Formula & Space group & Case & Method & Remark & Result \\
\hline
a-SiO2 surface at a coverage of 4.1 OH/nm² & - & band of the antisymmetric deformation of CH3 bonded to Si (6 modes per cell) at the reacting site after the step O-H* + SiMe3Cl → O-SiMe3* + HCl, A_cell = 1.5 nm² & DFT (PBEsol) & such values missed their lab check in r2SCAN+rVV10; one small patch, and a learned potential made the glass; the product may have lower forms & harmonic vibrational frequency (intensity-weighted average) 1395 cm^-1 \\
the gas-phase dissociative electron attachment e⁻ + RhF(CO)2 → Rh(CO)2⁻ + F & - & - & r2SCAN-D4//ωB97X-D3(BJ) & not checked against measurements & thermochemical reaction threshold ΔE(0 K) 2.35 eV \\
the gas-phase addition MoO2F2 + H2 → MoH(O)(OH)F2 & - & - & CCSD(T)//ωB97X-D3(BJ) & not checked against measurements & 298 K reaction enthalpy 64.6 kJ/mol \\
gaseous TiCl4(OH2) & - & name: aquatetrachlorotitanium & ωB97M-V without VV10//ωB97X-D3(BJ) & not checked against measurements & static isotropic electronic polarizability α_iso 15.5 Å^3 \\
a free-standing (010) film of 4 cation layers cut from antipolar orthorhombic (Pbca) HfO2 & - & indexed on a 10.0 × 5.2 × 5.0 Å cell, bare & r2SCAN+rVV10 & this method missed its lab check; it may have no barrier to the lower form; only metastable & cation interlayer relaxation Δd_1,2 vs. bulk (counted from the surface inward, top and bottom averaged) -4.6 %; cation interlayer relaxation Δd_2,3 vs. bulk (counted from the surface inward, top and bottom averaged) 1.2 % \\
wurtzite GaN & #186 & substitutional iridium on the gallium site (Ir_{Ga}), charge state +2 & DFT (PBEsol) & from a small supercell, whose images affect the defect strongly & smallest eigenvalue of the on-site force-constant matrix of Ir 19.4 eV/Å²; intermediate principal on-site spring constant k_mid of iridium 23.2 eV/Å²; on-site force constant of Ir along the stiffest direction 23.2 eV/Å² \\
Rh(111) slab with adsorbed Al(acac)(CH3) & - & acac: acetylacetonate & RPBE//rev-vdW-DF2 & the same calculation in rev-vdW-DF2 missed its lab check & formation energy relative to Al(s), CH4(g), H2O(g) and H2(g) 4.98 eV \\
isolated system of one neutral silver atom and one neutral rhenium atom & - & most stable electronic state found within the spin-unrestricted approach & scalar-relativistic PBE0 & unlike r2SCAN's & 2M_S at R = 1.4 Å 2 \\
cubic zirconium nitride (ZrN) & #225 & freestanding 1.83-nm-thick (100)-oriented thin film, thickness 8 ML, temperature 300 K, current direction [001] & PBEsol on rescaled r2SCAN geometries & not checked against measurements & Sharvin conductance per width GSh/W at a Fermi-level offset of -0.2 eV 21.7 G₀/nm; Sharvin conductance per width GSh/W at a Fermi-level offset of -0.1 eV 22.1 G₀/nm; Sharvin conductance per width GSh/W at a Fermi-level offset of +0.1 eV 22.8 G₀/nm; Sharvin conductance per width GSh/W at a Fermi-level offset of +0.2 eV 23.8 G₀/nm \\
Nb on W's site beside N on S's site in free-standing monolayer 2H-WS2 & - & - & dielectric-dependent range-separated hybrid r2SCAN & - & ground-state charge for electron chemical potential at midgap -1 e; most positive thermodynamically stable charge 0.00 e; most negative thermodynamically stable charge -2 e \\
the gas-phase dissociative ionization e⁻ + SiMe(NH2)3 → Si(NH2)3 + CH3⁺ + 2 e⁻ & - & - & B2GP-PLYP-D3(BJ)//ωB97X-D3(BJ) & not checked against measurements & thermochemical reaction threshold ΔE(0 K) 13.70 eV \\
single platinum solute atom on a substitutional site 3.6 Å below the (100) surface of copper & - & - & rev-vdW-DF2 & this method missed its lab check on pure metals & substitution energy of Pt for Cu relative to bulk Pt and bulk Cu -0.55 eV; segregation energy E_seg with respect to the same type of site at a depth of 5.4 Å (negative if this site is favoured) 0.01 eV \\
gas-phase reaction Ca(OtBu)2 → Ca(OtBu) + OtBu & - & - & r2SCAN-D4//PBE0-D3(BJ) & not checked against measurements & bond dissociation energy at 298 K (as an enthalpy) 387.3 kJ/mol \\
clean Mo(110) & - & C atom (bonded to 2 H, C and I) of intact adsorbed EtI, surface coverage 0.89 nm⁻² & PBEsol ΔSCF on r2SCAN+rVV10 geometries & its lab check passed, but had no case like this; at best metastable, as a reacted form is lower & EB(C 1s) (EF = 0, calibrated to one experimental line) 283.87 eV \\
[Zr(H3SiO4)(OH)4(H2O)]⁻(aq) & - & distorted octahedral, singlet, ligand bound by 1 O, protonated at O ×3; ligand, in any protonation state: silicate & ωB97M-V/SMD//B3LYP-D4 with no outer waters & - & energy of the highest occupied molecular orbital -10.257 eV; ε_LUMO (orbital may be diffuse) 0.606 eV; continuum solvation energy -371.0 kJ/mol; dipole moment about the center of mass 10.59 D \\
the reaction Ru(cod)(CO)3(g) + 19 N2O(g) → Ru(s) + 11 CO2(g) + 6 H2(g) + 19 N2(g) & - & cod: 1,5-cyclooctadiene & ωB97M(2) with measured sublimation enthalpies & the same calculation in ωB97M-V missed its lab check & ΔH(298 K) of reaction -56.63 eV \\
Ag in place of one Ta atom 1.2 Å below the Si-terminated TaSi2(10-12) surface & - & Ag relaxes off the site & RPBE on rescaled rev-vdW-DF2 geometries & the same calculation in rev-vdW-DF2 missed its lab check on pure metals & substitution energy of Ag for Ta relative to bulk Ag and bulk Ta 1.79 eV; segregation energy E_seg with respect to the same type of site at a depth of 4.2 Å (negative if this site is favoured) -1.91 eV \\
an extra Pt atom in amorphous Ta2N & - & relaxed from the largest voids, mean over sites & r2SCAN meta-GGA & not checked against measurements; a learned potential made the glass & dissolution energy relative to bulk Pt -1.08 eV \\
diamond cubic Si & Fd-3m & Au on Si's site next to interstitial H, charge 0, spin 1, about Cs symmetry, nucleus: Si with 4 Si at 2.36 Å, 5.97 Å from the atom with the most spin, mean of 2 alike & HSE06 hybrid DFT & the ground state is unsure; the isotropic part lacks core polarization & eigenvalue of A(²⁹Si) closest to zero -8.50 MHz; ²⁹Si A-tensor principal component of second-largest magnitude -8.74 MHz; ²⁹Si HF tensor principal value Aii (largest in magnitude) -15.7 MHz \\
aqueous equilibrium [HfCl(H2O)7]³⁺ + Cl⁻ ⇌ [HfCl2(H2O)5]²⁺ + 2 H2O & - & - & r2SCAN-D4/SMD//B3LYP-D4 with 12 explicit outer waters & the same calculation in ωB97M-V/SMD missed its lab check; the method's mean absolute error on like measurements is 1.9 log units & common logarithm of the equilibrium binding constant at 25 °C 1.4 \\
wurtzite ZnO doped with 25% Mg on the cation sites & - & stress-free, Zn36Mg12O48 SQS supercell, one configuration & r2SCAN meta-GGA & not checked against measurements & a-axis lattice constant 3.244 angstrom; c-axis lattice constant 5.185 angstrom \\
the Si vacancy on Ca-terminated CrB-type CaSi(010) & - & ideal cut, lowest-energy termination & r2SCAN meta-GGA & not checked against measurements; uses lower magnetic states in which it wasn't relaxed & Vineyard pre-exponential factor of the jump rate across [001] 360 THz; modulus of the imaginary normal-mode frequency at the saddle-point configuration, across [001] 3.6 THz \\
Rh on Mo's site in free-standing monolayer 2H-MoSe2 & - & - & rev-vdW-DF2 & such values missed their lab check & (0/-) acceptor level above the valence band 1.28 eV; (0/-) acceptor level below the conduction band 0.21 eV; Fermi-level position of the 0/-1 charge-state transition, with the vacuum level as zero -4.25 eV; (-/2-) double acceptor level above the valence band 2.09 eV; (-/2-) double acceptor level below the conduction band -0.60 eV; Fermi-level position of the -1/-2 charge-state transition, with the vacuum level as zero -3.44 eV \\
Al(C2H5)2Cl* fragmentation step giving Al(C2H5)Cl* + C2H5* on an Al3Sc(111) slab with an Al/Sc mixed termination & - & - & optB88-vdW//rev-vdW-DF2 & this method puts whole depositions too far uphill & reaction energy E_rxn, non-interacting separate adsorbates -0.01 eV \\
Ge-I & - & vacancy–phosphorus defect pair (V_{Ge}–P_{Ge}), -1 charge state, lattice parameters fixed at experimental values & r2SCAN meta-GGA & such values missed their lab check; the ground state's spin is unsure; one k-point can split like atoms by about 0.3 eV & initial-state Ge 2p core-level binding energy shift relative to pristine bulk, averaged over 2 atoms at 4.1 Å from the defect center (highest value among 3 inequivalent site types at that distance) -0.15 eV; initial-state chemical shift of the germanium 2p binding energy for one atom 4.9 Å from the centre of the defect, referenced to the perfect lattice -0.48 eV; initial-state chemical shift of the germanium 2p binding energy for one atom 5.0 Å from the centre of the defect, referenced to the perfect lattice -0.32 eV; initial-state contribution to the Ge 2p XPS binding-energy shift from the pristine crystal, averaged over 2 atoms 5.7 Å from the defect centre -0.32 eV; initial-state chemical shift of the germanium 2p binding energy for one atom 5.8 Å from the centre of the defect, referenced to the perfect lattice -0.33 eV \\
orthorhombic Ni-Al compound Ni5Al3 & #65 & aluminum atoms randomly occupying nickel lattice sites, concentration 10% on the nickel sublattice, 6.2 per 100 sites overall & DFT (PBEsol) & - & RMS atomic displacement from lattice sites 0.12 angstrom; largest principal strain against the perfect crystal at equal volume (in any cell, uncertain by up to 2 points) 1.4 % \\
gas-phase reaction BBr3(OH2) → BBr3 + H2O & - & - & PBE0-D3(BJ) & this method missed its lab check & bond dissociation energy at 298 K (as an enthalpy) 31.5 kJ/mol; entropy of reaction, ΔS_rxn (T = 298 K, P = 1 bar) 132 J/(mol K) \\
isolated slab with 8 metal-atom layers built from bulk P21/c Hf0.5Zr0.5O2 in the (110) orientation & - & alternating Hf and Zr planes, 1 H2O adsorbed per 38 Å² cell on each surface & r2SCAN on r2SCAN+rVV10 geometries & not checked against measurements & ΔE vs. bulk m-phase (P21/c) and free H2O at 0 K 233.3 meV per cation; bulk energy of the parent phase with respect to monoclinic P21/c bulk 0.3 meV per cation \\
process IrF(CO)(g) + e⁻ → Ir(CO)(g) + F⁺(g) + 2e⁻ & - & - & B2GP-PLYP-D3(BJ)//ωB97X-D3(BJ) & not checked against measurements & thermochemical reaction threshold ΔE(0 K) 21.39 eV \\
gaseous ZnEt2(NCMe) & - & name: (acetonitrile)diethylzinc & ωB97M-V//ωB97X-D3(BJ) & - & positive-ion energy change on relaxing from the neutral's geometry -0.82 eV \\
amorphous In-Ga-Zn oxide (In:Ga:Zn = 3:1:1) & - & O atom (bonded to 3 In and 1 Ga; 3.85 Å from the defect) at an O vacancy holding two H (charge 0; as two H on metals; the missing O was bonded to 2 In and 2 Zn; nearest metals Zn at 1.9 Å, In at 2.2 Å, Zn at 2.5 Å, In at 2.5 Å and Zn at 3.0 Å) & LAK on r2SCAN geometries & such values missed their lab check; a learned potential made the glass & ¹⁷O C_Q 3.12 MHz \\
gas-phase reaction Hf(NHtBu)(NMe2)3 → Hf(NH2)(NMe2)3 + Me2C=CH2 & - & - & r2SCAN-D4//PBE0-D3(BJ) & not checked against measurements & ΔH_298K for the reaction 67.7 kJ/mol \\